Simulation summary

slab model of the monoclinic Hf₀.₅Zr₀.₅O₂ (110) surface (P21/c, free-standing, 8 cation layers), Hf and Zr in alternate planes, with 1 × (O added as a peroxide) on each face per 38 Å² cell by HSE06 on r²SCAN+rVV10 geometries (remark: not checked against measurements; the k-mesh can miss a band edge) → ionisation energy on the higher-vacuum-level side 7.12 eV, depth of the valence band maximum below the lower of the two surface vacuum levels 7.05 eV, electron affinity E_ea of the termination with the higher vacuum energy 2.11 eV, electron affinity of the surface with the lower vacuum level 2.03 eV, calculated energy gap (counting any surface states) 5.02 eV